Within r2SCAN + a Boltzmann size-effect model, CaAg2 in Imma ((010) top surface, current in that plane and perpendicular to [100], single crystal with fully diffuse surfaces) (remark: not checked against measurements; its bulk resistivity comes from a calculation that missed its lab check) is found to have a line resistivity at 295 K (5 nm CD, aspect ratio 1) of 37.6 μΩ-cm, a line resistivity at 295 K (10 nm CD, aspect ratio 1) of 23.1 μΩ-cm and a line resistivity at 295 K (20 nm CD, aspect ratio 1) of 15.5 μΩ-cm.
Within r²SCAN, cubic CaO in #225 (in tension along [111], other stresses relaxed) (remark: past the first instability in r2SCAN) is found to have a smallest Christoffel matrix eigenvalue ρv² over all directions at 20% tensile strain of -4.8 GPa, a smallest Christoffel matrix eigenvalue ρv² over all directions at 22.5% tensile strain of -14.1 GPa and a smallest Christoffel matrix eigenvalue ρv² over all directions at 35% tensile strain of -47.2 GPa.
A Ga atom (bonded to 4 O; 3.68 Å from the defect) at an O vacancy (charge 0; the missing O was bonded to 1 In and 2 Ga; nearest metals Ga at 1.6 Å, In at 1.7 Å, Ga at 1.9 Å, Ga at 3.0 Å and Ga at 3.4 Å) in indium gallium oxide (amorphous, 1 In per 2 Ga) was studied in LAK on r2SCAN geometries (remark: such values missed their lab check; a learned potential made the glass), where its C_Q(⁷¹Ga) equals 21.0 MHz.
Within r2SCAN molecular dynamics, the recoil ejection of F from the surface of Si(110), with one H on each top Si atom, then modified (H replaced by F: 7.2 per nm²) (kick along the outward normal to the F atom, which has 1 F-Si bond to the surface and lies 0.03 Å below the highest atom, 1.25 nm² cell at 0 K, one trajectory after a recoil of 7.181 eV) is found to have a vertical rise Δz of F at 6.55 fs of 0.54 angstrom, a vertical rise Δz of F at 14.22 fs of 1.06 angstrom, a vertical rise Δz of F at 23.14 fs of 1.55 angstrom, a vertical rise Δz of F at 33.64 fs of 2.01 angstrom, a vertical rise Δz of F at 48.64 fs of 2.53 angstrom and a vertical rise Δz of F at 66.64 fs of 3.03 angstrom.
the surface step H2* + Cl* → HCl* + H* over Al/Ru-terminated RuAl(110) was studied in optB88-vdW//rev-vdW-DF2 (remark: not checked against measurements), where its surface reaction energy ΔE, each adsorbate in its own cell equals 1.11 eV.
Mg on Ti's site in TiB2 in P6/mmm (rich limits set by the pure elements or spontaneous vacancies, ignoring other compounds) was studied in PBEsol on r2SCAN geometries (remark: not checked against measurements; may not be converged with the cell's size), where its solution energy of Mg under Ti-rich conditions, relative to bulk Mg equals 3.36 eV and its solution energy of Mg under B-rich conditions, relative to bulk Mg equals -0.03 eV.
Within r2SCAN with HSE06 band edges, Zn incorporated on the Ti sublattice in cubic SrTiO3 in #221 (in the growth that favours it most, with chemical potentials relative to the elements of -2.18 eV for Zn and -8.87 eV for Ti) (remark: not checked against measurements) is found to have a defect formation energy ΔHD,q (q = 0, EF = EV) of 2.57 eV.
An O atom (neighbours In at 2.04 Å (which has 4 O), In at 2.10 Å (5 O), In at 2.10 Å (6 O); 2.86 Å from the defect) at an O vacancy holding one H (charge +1; as H on metal; the missing O was bonded to 4 In; nearest metals In at 2.0 Å, In at 2.3 Å, In at 2.4 Å, In at 2.8 Å and In at 4.0 Å) in a-In2O3 was studied in r²SCAN (remark: not checked against measurements; a learned potential made the glass; without the cell's charged background, about 0.2 eV higher per unit of positive charge; with the core hole its sign may differ), where its O 1s binding energy shift in the initial-state approximation, relative to the O mean in the pristine film equals -0.04 eV and its initial-state O 1s core-level binding energy shift relative to the same atom in the defect-free structure equals 0.45 eV.
Within RPBE-D3//r2SCAN+rVV10, Cl2 adsorbed on the clean β-Si3N4(0001) surface (coverage 0.67 per nm², intact) (remark: not checked against measurements; the surface is metastable, as it has a lower form; at best metastable, as a reacted form is lower in r2SCAN+rVV10) is found to have an E_slab+ads − E_slab − E_ads,free of -1.02 eV.
Within ωB97M-V/C-PCM//B3LYP-D4, the aqueous cleavage of the Si-Ge bond of SiH3-GeH3 (a cluster model of SiGe) by OH⁻ with N(CH3)4⁺ (3 further explicit waters, etchant at 1 mol/L, its parts already together, associative path) (remark: this method missed its lab check; no saddle was found, so a constrained structure stands in for it; in ωB97M-V/SMD it lies below a neighboring minimum, so is no barrier from that side) is found to have a relative free energy of TS2 at 25 °C (Si-Ge cleavage, separated reactants taken as zero) of 5.5 kJ/mol.
A Ga atom (bonded to 4 O and 1 H; to 5 O without the defect; 1.75 Å from the defect) at an O vacancy holding one H (charge -1; as H on metal; the missing O was bonded to 3 Ga; nearest metals Ga at 1.7 Å, Ga at 1.8 Å, Ga at 2.2 Å, In at 3.2 Å and Ga at 3.4 Å) in indium gallium oxide (amorphous, 1 In per 5 Ga) was studied in HSE06 on r2SCAN geometries (remark: such values missed their lab check; a learned potential made the glass; metals trap two of the electrons, and in HSE06 such forms are almost never as stable as charge +1), where its C_Q(⁷¹Ga) equals 7.8 MHz.
A C atom (in C5H7NiO2; bonded to O and 2 C; one of 2 alike) of the adsorbed product of the step O-H* + Ni(acac)2 → O-Ni(acac)* + Hacac on α-cristobalite SiO2(101) with 4.9 single silanols per nm² (coverage 0.61 per nm²) was studied in r2SCAN ΔSCF on r2SCAN+rVV10 geometries (remark: not checked against measurements; the product may have lower forms), where its core-level C 1s binding-energy shift (relative to C bonded to O and 2 C in gaseous Ni(acac)2) equals 0.81 eV, its initial-state part of the C 1s shift (relative to C bonded to O and 2 C in gaseous Ni(acac)2) equals 1.08 eV and its final-state (screening) part of the C 1s shift (relative to C bonded to O and 2 C in gaseous Ni(acac)2) equals -0.27 eV.
Within PBE0-D3(BJ)//ωB97X-D3(BJ), the encounter complex of the gas-phase protolysis WOCl4 + CH3C(O)OH → WO(CH3C(O)O)Cl3 + HCl (singlet) (remark: not checked against measurements) is found to have an enthalpy minus the summed enthalpies of the isolated reactants, all at 298 K of -75.1 kJ/mol.
The recoil ejection of Zn from the surface of fluorinated wurtzite ZnO(0001), with 5.6 bridging F per nm² (kick along the outward normal to the Zn atom, which has 3 Zn-O and 2 Zn-F bonds to the surface and lies 1.10 Å below the highest atom, 1.08 nm² cell at 0 K, one trajectory after a recoil of 5.727 eV, the departing fragment being the kicked atoms with any ligands that hung on them, less any that have broken away) was studied in r2SCAN molecular dynamics, where its F_restore on the departing fragment, t = 14.23 fs equals 2.69 eV/Å, its F_restore on the departing fragment, t = 26.84 fs equals 3.29 eV/Å, its F_restore on the departing fragment, t = 44.58 fs equals 2.92 eV/Å, its F_restore on the departing fragment, t = 71.58 fs equals 1.51 eV/Å, its F_restore on the departing fragment, t = 119.58 fs equals -0.07 eV/Å and its F_restore on the departing fragment, t = 173.58 fs equals -0.38 eV/Å.
the ligand-exchange pathway from HfF4 + BBr3 to HfBrF3 + BBr2F in the gas phase was studied in r2SCAN-D4//ωB97X-D3(BJ) (remark: not checked against measurements), where its enthalpy change from reactants to products at 298 K equals -46.8 kJ/mol.
Within optB88-vdW//rev-vdW-DF2, the Ru adatom on O-precovered Ru(10-15) (11.8 O/nm²) (1.35 nm² cell) (remark: the same calculation in rev-vdW-DF2 missed its lab check on clean surfaces; the layer rearranges into a higher form than its reference, and a lower one may exist; the search may have missed a lower arrangement of the layer) is found to have a formation energy referenced to solid Ru of -0.06 eV and a ΔE_ads relative to the clean surface (positive = weaker adsorption) of -0.45 eV.
the reaction SiHCl3* → SiHCl2* + Cl* on Ru/Si-terminated CsCl-type RuSi(110) precovered with 2.1 tmm per nm² (0.97 nm² cell, tmm: trimethylenemethane) was studied in harmonic transition-state theory on r2SCAN+rVV10//rev-vdW-DF2 (remark: the same calculation in rev-vdW-DF2 missed its lab check on clean surfaces' barriers; it may split as it lands), where its log10 of the forward rate constant in s⁻¹ at 200 °C equals 5.0, its log10 of the forward rate constant in s⁻¹ at 300 °C equals 6.2 and its log10 of the forward rate constant in s⁻¹ at 400 °C equals 7.1.
An In atom (bonded to 6 O; to 5 O without the defect; 2.74 Å from the defect) at interstitial H (charge +1; as a hydroxyl; nearest metals In at 2.5 Å, Ga at 2.7 Å, In at 2.7 Å, In at 2.8 Å and Ga at 2.9 Å) in indium gallium oxide (amorphous, 1 In per 1 Ga) was studied in r²SCAN (remark: not checked against measurements; a learned potential made the glass; without the cell's charged background, about 0.2 eV higher per unit of positive charge; with the core hole its sign may differ), where its In 1s binding energy shift in the initial-state approximation, relative to the In mean in the pristine film equals 0.00 eV and its initial-state In 1s core-level binding energy shift relative to the same atom in the defect-free structure equals 0.10 eV.
An added Cl atom (bonded to 1 Si at 2.04 Å; 2.9 Å into the amorphous Si4O5N2 from the interface) at a Si dangling bond (backed by two N and one O) with added Cl (charge 0; 2.3 Å into the amorphous Si4O5N2 from the interface) in a stack of Si4O5N2/Si(001) stack was studied in PBEsol ΔSCF on HSE06 geometries (remark: atoms' shifts narrowly missed their lab check; one small model of the interface), where its Cl 2p3/2 peak position in binding energy (zero at the Si VBM, one-point experimental calibration) equals 199.49 eV.
Si incorporated on the Ga sublattice in CuAu-I ordered In0.5Ga0.5As (In and Ga in alternate (001) planes (the real alloy is mostly random), charge +1, D2d symmetry) was studied in PBEsol at r2SCAN's lattice, where its mean Si–As distance over 4 neighbors of the defect Si atom in a 64-site cell with one k-point equals 2.418 angstrom.
Sr in place of Hf paired with a vacancy of O at the 180° domain wall on (100) in polar orthorhombic (Pca21) Hf0.5Zr0.5O2 (with the tetragonal pattern reversed and the polar layers in register, cations ordered in planes that alternate along c, charge 0, defect at (0, 0, 0) and (0.25, -0.25, 0.25) of the non-polar parent's cell, 3-fold O site, one defect per 51 Å² of wall, wall moving with oxygen crossing the cation plane) was studied in PBEsol on r2SCAN+rVV10 geometries (remark: not checked against measurements), where its total barrier to moving the same area of domain wall with no defect present equals 0.116 eV.
the reaction of Ta(CH3)(NH2)2Cl2 with NH3 to form Ta(NH2)3Cl2 and CH4 in the gas phase was studied in ωB97X-D3(BJ), where its distance between the Ta and C atoms of the reacting bond in the first reactant equals 2.15 angstrom, its Mayer's bond order for the reacting tantalum-carbon bond in the first-listed reactant equals 1.08, its Ta Hirshfeld charge (first reactant) equals 0.70 e, its internuclear distance of the reacting H–N bond in the second reactant equals 1.01 angstrom and its Mayer bond order of the reacting H-N bond in the second reactant equals 1.00.
The Al-N pair (Al_La–N_O) in hexagonal La2O3 in #164 (charge 0, spin 1/2, on the O site with 6 La at a mean 2.73 Å, about Cs symmetry, nucleus: O with 4 La at 2.36 to 2.48 Å, 4.75 Å from the atom with the most spin) was studied in HSE (remark: this charge is never the stable one), where its a_iso(¹⁷O) equals -8.94 MHz, its ¹⁷O anisotropic HFCC A_aniso (A∥ = A_iso + 2A_aniso) equals -3.13 MHz, its e²qQ/h for ¹⁷O equals -0.66 MHz, its electric field gradient asymmetry parameter equals 0.77, its net spin within the atom's Voronoi cell equals 0.019 electrons and its s-orbital spin population in the atom's PAW sphere equals 0.001 electrons.
Within LC-ωPBE-D3(BJ)/SMD//B3LYP-D4, the reaction HOCl + SiH(OH)2(SiH3) → HCl + SiH(OH)2(OSiH3) in aqueous solution (undissociated molecules at 1 mol/L in pure water, no explicit solvent) (remark: checked against only a few measurements) is found to have a ΔG_rxn at 25 °C of -456.1 kJ/mol.
Al(CH3)3Cl* → Al(CH3)2Cl* + CH3* on Al-terminated NiAl(100) was studied in harmonic transition-state theory on r2SCAN+rVV10//rev-vdW-DF2 (remark: the same calculation in rev-vdW-DF2 missed its lab check on barriers), where its log10 of the reverse reaction rate per site in s⁻¹ at unit coverages and 300 °C equals 4.5.
A Si atom (bonded to 4 O at 1.61 to 1.62 Å; 3.6 Å from the defect's centre; 3.3 Å into the amorphous SiO2 from the other interface) at interstitial C (charge 0; 4.7 Å into the amorphous SiO2 from the interface) in a stack of SiO2 on (11-20) 4H-SiC was studied in HSE (remark: one small model of the interface), where its ground-state intrinsic atomic orbital (IAO) charge on the silicon atom equals 1.84 e.
Interstitial I in cubic Pd in #225 (under 1 bar each of HI and H2, if no compound forms) was studied in r²SCAN (remark: not checked against measurements; run without spin, though r2SCAN would give the crystal moments; the small cell strains the interstitial, raising its energy), where its log10 of the iodine solubility (atoms per host atom) at 100 °C equals -62.8, its log10 of the iodine solubility (atoms per host atom) at 400 °C equals -36.9 and its log10 of the iodine solubility (atoms per host atom) at 800 °C equals -24.8.
An O atom (bonded to 3 In and 1 Ga; 3.76 Å from the defect) at an O vacancy holding two H (charge 0; as two H on metals; the missing O was bonded to 2 Ga and 1 Zn; nearest metals Ga at 1.6 Å, Ga at 2.1 Å, Zn at 2.1 Å, Ga at 3.2 Å and In at 3.5 Å) in amorphous In-Ga-Zn oxide (In:Ga:Zn = 10:1:1) was studied in r²SCAN (remark: not checked against measurements; a learned potential made the glass; includes a lasting rearrangement of the glass; with the core hole its sign may differ), where its O 1s binding energy shift in the initial-state approximation, relative to the O mean in the pristine film equals 0.08 eV and its initial-state O 1s core-level binding energy shift relative to the same atom in the defect-free structure equals -0.05 eV.
A surface Zr atom (bonded to 6 O, and to Cl of the adsorbate; 1.7 Å below the adsorbate-free surface's top heavy atom; one of 2 alike) beside intact adsorbed Si2Cl6 on ZrO2(-111) (monoclinic, hydroxylated, bridging OH at 4.5 nm⁻²) (coverage 0.75 per nm²) was studied in r2SCAN ΔSCF on r2SCAN+rVV10 geometries (remark: its lab check passed, but had no case like this; partly dissociated, with a bond stretched by over 18%; a bond of the surface opens; less sure for a transition metal in a compound), where its Zr 3d5/2 binding energy shift relative to the substrate peak equals 0.18 eV, its initial-state part of BE(Zr 3d5/2) − BE(substrate Zr 3d5/2) equals 0.17 eV and its final-state (screening) contribution to the Zr 3d5/2 binding energy shift from the substrate line equals 0.01 eV.
the product adduct of the vapor-phase abstraction step VCl4 + SiCl3 → VCl3 + SiCl4 (triplet) was studied in r2SCAN-D4//ωB97X-D3(BJ) (remark: not checked against measurements), where its enthalpy minus the summed enthalpies of the isolated reactants, all at 298 K equals -164.8 kJ/mol.
Within r2SCAN+rVV10, the reaction Ga-O + NH3 → Ga-NH2 + H-O of one molecule with one Ga-O bond in InGaZnO4 (amorphous) (at one 1.91 Å bond picked for a low transition state, with the attacked Ga bonded to 5 O, and the leaving O to 2 Ga and 1 In at angles of 104° and 105° to the bond) (remark: barely checked against measurements; a learned potential made the glass; other bonds change too; probably about 0.2 eV too low, to judge by coupled cluster on molecules; the search is unsure in glasses with a metal; includes the molecule's move from another atom, where it may react more easily) is found to have an Ea (from the molecule's lowest state next to the bond) of 1.04 eV.
Within r2SCAN-D4/SMD//B3LYP-D4, the reaction HF + Al(OH)2(NHAlCl2(H2O))(H2O) → Al(OH)2(NH2)(H2O) + AlFCl2(H2O) in water (undissociated molecules at 1 mol/L in pure water, no explicit solvent) (remark: checked against only a few measurements; the continuum hydrates HF too weakly) is found to have a ΔG_rxn at 25 °C of -78.7 kJ/mol.